According to a collision-limit estimate on CCSD(T)//PBE0-D3(BJ), the gas-phase reaction CoCp(CO)(OH2) → CoCp(CO) + H2O (remark: not checked against measurements; a ground state's spin is unsure; a large T1 diagnostic; at the collision or kT/h limit) has a log10 of an upper bound on the high-pressure rate constant in s⁻¹ (200 °C) of 13.0.
At the a collision-limit estimate on PBE0-D3(BJ) level, the gas-phase reaction BHBr2 → BBr2 + H (remark: not checked against measurements) shows a log10 of an upper bound on the high-pressure rate constant in s⁻¹ (200 °C) of -29.1, a log10 of an upper bound on the high-pressure rate constant in s⁻¹ (300 °C) of -21.0 and a log10 of an upper bound on the high-pressure rate constant in s⁻¹ (400 °C) of -15.4.
According to a collision-limit estimate on PBE0-D3(BJ), the gas-phase reaction CoCp(C4H6) → Co(C4H6) + Cp (C4H6: butadiene) (remark: not checked against measurements; a ground state's spin is unsure) has a log10 of an upper bound on the high-pressure rate constant in s⁻¹ (200 °C) of -18.8, a log10 of an upper bound on the high-pressure rate constant in s⁻¹ (300 °C) of -11.8 and a log10 of an upper bound on the high-pressure rate constant in s⁻¹ (400 °C) of -6.9.
According to a collision-limit estimate on CCSD(T)//PBE0-D3(BJ), the gas-phase reaction [BH2(SMe)]2 → 2 BH2(SMe) (remark: not checked against measurements; at the collision or kT/h limit) has a log10 of an upper bound on the high-pressure rate constant in s⁻¹ (400 °C) of 13.1.
According to a collision-limit estimate on ωB97M-V//PBE0-D3(BJ), the gas-phase reaction GaCl2(OSiH3) → GaCl(OSiH3) + Cl (remark: not checked against measurements) has a log10 of an upper bound on the high-pressure rate constant in s⁻¹ (200 °C) of -28.0, a log10 of an upper bound on the high-pressure rate constant in s⁻¹ (300 °C) of -20.2 and a log10 of an upper bound on the high-pressure rate constant in s⁻¹ (400 °C) of -14.7.
According to a collision-limit estimate on ωB97M(2)//PBE0-D3(BJ), the gas-phase reaction GaH2(iBu) → GaH2 + iBu (remark: not checked against measurements) has a log10 of an upper bound on the high-pressure rate constant in s⁻¹ (200 °C) of -14.9, a log10 of an upper bound on the high-pressure rate constant in s⁻¹ (300 °C) of -9.0 and a log10 of an upper bound on the high-pressure rate constant in s⁻¹ (400 °C) of -4.9.
At the a collision-limit estimate on r2SCAN-D4//PBE0-D3(BJ) level, the gas-phase reaction YCp2(nPr) → YCp2 + nPr (remark: not checked against measurements) shows a log10 of an upper bound on the high-pressure rate constant in s⁻¹ (200 °C) of -8.8, a log10 of an upper bound on the high-pressure rate constant in s⁻¹ (300 °C) of -3.7 and a log10 of an upper bound on the high-pressure rate constant in s⁻¹ (400 °C) of -0.1.
According to a collision-limit estimate on CCSD(T)//PBE0-D3(BJ), the gas-phase reaction Mn(SiH3)(CO)5 → Mn(SiH3)(CO)4 + CO (remark: not checked against measurements; a large T1 diagnostic) has a log10 of an upper bound on the high-pressure rate constant in s⁻¹ (200 °C) of -3.2, a log10 of an upper bound on the high-pressure rate constant in s⁻¹ (300 °C) of 0.5 and a log10 of an upper bound on the high-pressure rate constant in s⁻¹ (400 °C) of 3.1.